the (100) Ca2Ir2Al3 surface (C2/m) (film thickness 9.4 Å) was studied in DFT-HSE06 (remark: doubtful: it includes the strain energy of another functional's geometry), where its surface energy γ equals 1.37 J/m2.